First-principles data

According to DFT (r2SCAN), an In atom (bonded to 6 O; 2.61 Å from the defect) at interstitial H (charge -1; as a hydroxyl; nearest metals In at 2.5 Å, In at 2.6 Å, Ga at 2.6 Å, In at 2.6 Å and In at 2.8 Å) in a-InGaZnO (In:Ga:Zn = 3:2:1) (remark: such values missed their lab check, which had only other elements; a learned potential made the glass; it may ionize in a larger cell; metals trap two of the electrons, and in HSE06 such forms are almost never as stable as charge +1) has a ¹¹⁵In quadrupolar coupling constant C_Q of 290 MHz and a η<sub>Q</sub> of 0.31. According to transition-state theory with Eckart tunneling on r²SCAN-D4//ωB97X-D3(BJ), the gas-phase insertion MoHCp(CO)3 + SiH2 → Mo(SiH3)Cp(CO)3 (remark: the same calculation in ωB97M-V missed its lab check on rates; a lower saddle may exist; one step's saddle wasn't found in DFT; overstated, as the saddle lies below the reactants; may be far slower at low pressure) has a log₁₀ of the rate coefficient in cm³ molecule⁻¹ s⁻¹ at 100 °C in the high-pressure limit of -9.4, a log₁₀ of the rate coefficient in cm³ molecule⁻¹ s⁻¹ at 200 °C in the high-pressure limit of -9.3, a log₁₀ of the rate coefficient in cm³ molecule⁻¹ s⁻¹ at 300 °C in the high-pressure limit of -9.3 and a log₁₀ of the rate coefficient in cm³ molecule⁻¹ s⁻¹ at 400 °C in the high-pressure limit of -9.2.